Simulation summary

r²SCAN+rVV10 run on Si(001)(2×1)-Cl, band of the antisymmetric Si-Cl stretch of Cl bonded to Si (2 modes per cell) at the reacting site after the step SiCl2(g) + Cl* → SiCl3* (at a surface Ge atom next to Ge), A_cell = 2.4 nm² (remark: the product may have lower forms) finished: intensity-weighted mean harmonic frequency = 591 cm-1